First-principles data

Compound  System  Method  Remark  BE(Cu 2p3/2) relative to the Fermi edge with single-line experimental calibration [eV]  XPS chemical shift of Cu 2p3/2 from the substrate component [eV]
pristine Cu(111)  surface Cu atom (bonded to H and 9 Cu, and to B of the adsorbate; 0.1 Å above the adsorbate-free surface's top heavy atom) beside the adsorbed product of the step B2H6 → H* + B2H5* (B2H6 dissociates at its B-H bond), θ = 1.14 nm⁻²  PBEsol ΔSCF on r²SCAN+rVV10 geometries  its lab check passed, but had no case like this; the product may have lower forms  932.89  0.08